DFT results

Compound & Symmetry & System & Functional & Remark & Result \\
\hline
AuLiSe & Cmcm, orthorhombic & - & rSCAN & - & hole mass (harmonic mean over directions) 0.458 m_e \\
SnPb3Se2S2 & Pmm2, orthorhombic & periodic 2/2 multilayer & PET-OMAD-S (machine-learned potential) & - & volume 26.7 Å³/atom \\
SnZnS2 & - & sheet & HSE06 & doubtful: it includes the strain energy of another functional's geometry & energy of formation -0.51 eV/atom \\
GaAlCo2Ir2FeHf & Pm, monoclinic & periodic 2/2 multilayer & r²SCAN & - & volume 13.8 Å³/atom \\